Computed values

N_O in SiO₂ (space group I4₁/amd) (12.5% N doping) was studied in DFT (PBE), where its lattice constant a equals 3.558 Å, its lattice constant c equals 8.610 Å, its mean distance from the doped site to its 3 nearest neighbours equals 1.835 Å and its change in volume per atom equals 1.483 %.

Within PBE+D3(BJ), In₄Se₃S (space group Pm) is found to have a lattice constant a of 6.922 Å, a lattice constant b of 3.998 Å, a lattice constant c of 8.565 Å, a density of 5.296 g/cm³, a mean distance to the nearest neighbour of 2.614 Å and a β of the conventional cell of 105.6 °.

Within DFT (PBEsol), Cd_Li in hcp Li (1-in-48 replacement) is found to have a lattice constant a of 3.059 Å, a lattice constant c of 4.968 Å, a mean distance from the doped site to its 12 nearest neighbours of 2.970 Å and a change in volume per atom of -1.324 %.

Within DFT (PBEsol), Ga_In (next to 10 Au and 2 Ni) in Ni-Au-Ag-In compound Ni₅Au₇AgIn₃ (space group Amm2) (1-in-6 replacement) is found to have a lattice constant a of 9.018 Å, a lattice constant b of 5.601 Å, a lattice constant c of 9.779 Å, a mean distance from the doped site to its 12 nearest neighbours of 2.808 Å and a change in volume per atom of -1.122 %.

Within DFT (PBE), AlB2-type VB₂ (space group P6/mmm) is found to have a lattice constant a of 2.996 Å, a lattice constant c of 3.025 Å, a density of 5.123 g/cm³, a mean distance to the nearest neighbour of 1.919 Å and a mean distance from V to its 12 nearest neighbours of 2.298 Å. As measured, it has a = 2.998, c = 3.057 Å (AlB2 type) and a density of 5.062 g/cm³ (X-ray density).

Within DFT (PBE), the hafnium molybdenum nitride HfMoN₂ (space group P-6m2) is found to have a lattice constant a of 2.958 Å, a lattice constant c of 5.827 Å, a density of 11.37 g/cm³, a mean distance to the nearest neighbour of 2.209 Å and a shortest distance between two atoms of 2.172 Å.

the Nb-W-Mo compound Nb₂WMo₂ (space group R-3m) was studied in DFT (PBEsol), where its lattice constant a equals 4.504 Å, its lattice constant c equals 13.79 Å, its density equals 11.54 g/cm³, its mean distance to the nearest neighbour equals 2.734 Å and its shortest distance between two atoms equals 2.722 Å.

Within DFT-LDA, Zn_Al (site 2 of 2) in scandium indium aluminum nitride Sc₂InAl₂N₅ (space group R3m) (1-in-8 replacement) is found to have a lattice constant a of 3.070 Å, a lattice constant c of 37.20 Å, a mean distance from the doped site to its 6 nearest neighbours of 2.165 Å and a change in volume per atom of 0.664 %.